compound & symmetry & case & theory & remark & result \\
\hline
H2* + I* → HI* + H* at the (111) facet of Al3Sc terminated by both Al and Sc, with 6.0 I per nm² already preadsorbed & - & supercell area of 1.16 nm² & RPBE//rev-vdW-DF2 & the barrier may be too high, as the path starts above the reactants' lowest state; it binds differently on the clean surface & coverage-induced shift of the transition-state energy from its clean-surface value, both relative to the gas phase 0.88 eV \\
RhSi & Pnma & freestanding 0.31-nm-thick (010)-oriented thin film, 2 atomic layers thick, [100] transport direction, T = 300 K & PBEsol + non-self-consistent spin-orbit coupling on rescaled r2SCAN geometries & not checked against measurements; very sensitive to the Fermi level & electrical conductivity normalized to the bulk value for the same constant relaxation time 6.09 \\
the reaction SiI2N(CH3)2* → SiIN(CH3)2* + I* on Si-terminated HfSi(210) (axes b < c < a) & - & - & optB88-vdW//rev-vdW-DF2 & the same calculation in rev-vdW-DF2 missed its lab check; no saddle, as the path falls straight to the products & barrier along the proposed path, relative to the adsorbed reactant 0.09 eV \\
α-quartz SiO2(0001) with 9.7 geminal silanols per nm² & - & Si atom (bonded to 2 H, and to O of the surface) of intact adsorbed SiH2, coverage 0.70 per nm² & r2SCAN ΔSCF on r2SCAN+rVV10 geometries & its lab check passed, but had no case like this & Si 2p3/2 BE (vs. E_vac of the adsorbate-free surface, one-point calibration to experiment) 105.70 eV; Si 2p3/2 BE shift from the substrate signal -2.99 eV; initial-state contribution to the Si 2p3/2 core-level shift relative to the substrate peak -2.70 eV; final-state contribution to the Si 2p3/2 core-level shift relative to the substrate peak -0.29 eV \\
Mo(CH2CHCHCH2)3* → Mo(CH2CHCHCH2)2* + CH2CHCHCH2* on Mo(110) with 1.7 CH2CHCHCH2/nm² preadsorbed & - & supercell area of 1.75 nm² & harmonic transition-state theory on rev-vdW-DF2 & this method missed its lab check on clean surfaces' barriers; the barrier may be far too high, as the path may not begin at the reactant's lowest pose; a lower path, on which other bonds change too, may exist; only an estimate, as no saddle converged; may be too fast, as any rise to the separated fragments isn't counted & log10(k_f/s⁻¹) at 200 °C -12.4; log10(k_f/s⁻¹) at 300 °C -7.8; log10(k_f/s⁻¹) at 400 °C -4.5 \\
saddle point for the gas-phase SnCl2 + GeH4 → SnHCl + GeH3Cl ligand-exchange reaction & - & on the singlet potential energy surface & ωB97X-D3(BJ) & - & length of the Sn-Cl bond being cleaved 2.57 Å; Mayer bond order for the Sn-Cl bond being cleaved 0.55; length of the Ge-H bond being cleaved 1.89 Å; Mayer bond order for the Ge-H bond being cleaved 0.35; incipient Sn–H bond distance 1.86 Å; Sn–H Mayer bond order (forming bond) 0.56 \\
hexagonal La2O3(0001) with 3.3 HF nm⁻² adsorbed on the initially clean surface & - & reaction HF(g) → HF(surface, split or whole), 1.20 nm² supercell & rev-vdW-DF2//r2SCAN+rVV10 & not checked against measurements; a rebuilt layer, which a real surface needn't reach & mean energy of reaction for building up this coverage from zero -2.15 eV; avg. reaction energy, initial coverage 1.7 nm⁻², final coverage as stated -2.65 eV \\
a free-standing (110) film of 8 cation layers cut from monoclinic (P21/c) Hf0.5Zr0.5O2 & - & Hf and Zr in alternate planes, with 3 NH3 taken up on each face per 38 Å² cell & r2SCAN+rVV10 & not checked against measurements; some molecules are loosely bound and turn easily; sensitive to the arrangement of H & effective CN in cation plane 1, counted from the surface of higher vacuum energy 6.4; effective CN in cation plane 2, counted from the surface of higher vacuum energy 6.8; effective CN in cation plane 3, counted from the surface of higher vacuum energy 6.7; effective CN in cation plane 4, counted from the surface of higher vacuum energy 6.7; effective CN in cation plane 5, counted from the surface of higher vacuum energy 6.7; effective CN in cation plane 6, counted from the surface of higher vacuum energy 6.7 \\